Computed values

LDA on r²SCAN+rVV10 geometries gives a free-standing (001) film of 6 cation layers cut from polar orthorhombic (Pca21) Hf0.5Zr0.5O2 (polar axis c, Hf and Zr in alternate planes, with 1 HF taken up on each face per 26 Å² cell, faces named by its polarization as cut) (remark: not checked against measurements; the film left that phase as it relaxed, and what it became depends on the search; sensitive to the arrangement of H) an electron potential energy in vacuum outside the positive polar surface minus that outside the negative one of 0.00 eV.
LDA on r²SCAN+rVV10 geometries gives a free-standing (101) slab of polar orthorhombic (Pca21) ZrO2 with 4 cation layers (polar axis c, with 3 H2O taken up on each face and 1 × (H⁺ taken off on the positive face and H⁺ added on the negative face) per 37 Å² cell) (remark: not checked against measurements; sensitive to the arrangement of H) an electron potential energy in vacuum outside the positive polar surface minus that outside the negative one of -0.38 eV.
HSE06 on r²SCAN+rVV10 geometries gives a free-standing (011) slab of polar orthorhombic (Pca21) HfO2 with 4 cation layers (polar axis c, with 1 × (OH⁻ added on the positive face and H⁺ added on the negative face) per 37 Å² cell) (remark: not checked against measurements; sensitive to the arrangement of H) an electron potential energy in vacuum outside the positive polar surface minus that outside the negative one of 1.29 eV and a ΔIP vs. bare film (bulk VBM reference, mean of both surfaces) of 0.18 eV.
PBEsol on r²SCAN+rVV10 geometries predicts that a (0001) slab in vacuum with 2 cation layers cleaved from bulk wurtzite AlN (space group P6_3mc) (2×2 cell, with 3 × (F⁻ added on the positive face and H⁺ added on the negative face) per 33 Å² cell) (remark: not checked against measurements; sensitive to the arrangement of H) has an electron potential energy in vacuum outside the positive polar surface minus that outside the negative one of 4.33 eV.